monoclinic Na4ScSbO6 [C2, monoclinic] was studied in r2SCAN meta-GGA, where its calculated minimum direct band gap equals 3.92 eV and its calculated band gap including spin-orbit coupling equals 3.79 eV. monoclinic La6AuAs5 [C2/m, monoclinic] was studied in r²SCAN+rVV10, where its average interband dielectric loss factor ε″ over the 800–2500 nm band equals 9.8. orthorhombic Th3In5 [Cmcm, orthorhombic] was studied in r2SCAN meta-GGA, where its compression modulus equals 78 GPa. tetragonal CrCo3Ni4 [I4/mmm, tetragonal] was studied in r2SCAN meta-GGA, where its chromium 3d density of states at the Fermi energy per eV per chromium atom equals 1.19, its cobalt 3d density of states at the Fermi energy per eV per cobalt atom equals 0.87 and its nickel 3d density of states at the Fermi energy per eV per nickel atom equals 0.42. Within r2SCAN meta-GGA, orthorhombic Fe2Pd5Zn [Pbam, orthorhombic] is found to have an EFG Vzz (Fe) of 5.07 ×10²¹ V/m², a η of the EFG at Fe of 0.46, an EFG Vzz (Zn) of 2.39 ×10²¹ V/m², a η of the EFG at Zn of 0.43, a magnitude of e²qQ/h at the Zn site of 7.05 MHz and a position of the highest-frequency peak in the zinc NQR spectrum of 2.05 MHz. monoclinic CaHgSiO4·H2O [Cc, monoclinic] was studied in r2SCAN meta-GGA, where its m* of holes at 17° from the normal to (100) equals 3.3 m0, its mh at 17° to [001] equals 8.9 m0 and its b-axis hole effective mass equals 15 m0. Within r2SCAN meta-GGA, cubic Zr2CoCu [Fm-3m, cubic] is found to have a total magnetic moment per atom of 0.09 μ_B/atom. HfNi5Ge [P4/mmm] was studied in r2SCAN meta-GGA, where its ρλ product along the least favorable axis equals 35.1 ×10⁻¹⁶ Ω m². Within r2SCAN meta-GGA, hexagonal K3ScSi2O7 [P6_3/mmc, hexagonal] is found to have an n-type DOS effective mass of 0.65 m0, a 300 K effective density of conduction-band states NC of 1.3e+19 cm⁻³, a splitting between the lowest and second-lowest conduction bands of 0.45 eV, an effective hole mass of 2.0 m0, an effective hole mass for density of states calculations of 3.6 m0 and an effective DOS Nv (T = 300 K) of 1.7e+20 cm⁻³. Within r2SCAN meta-GGA, tetragonal Sc2O2Se [I4/mmm, tetragonal] is found to have an energy above the convex hull of 67 meV/atom, a cohesive energy of 6.41 eV/atom and a theoretical density of 4.52 g/cm^3. Within r²SCAN+rVV10, monoclinic CuPdBr6 [C2/m, monoclinic] is found to have a total magnetic moment per atom of 0.00 μ_B/atom. Sr2Ag2In [P4/mbm] was studied in r2SCAN meta-GGA, where its mean Bader effective charge QB of Sr equals 1.33 e, its mean Bader effective charge QB of Ag equals -0.96 e and its mean Bader effective charge QB of In equals -0.74 e.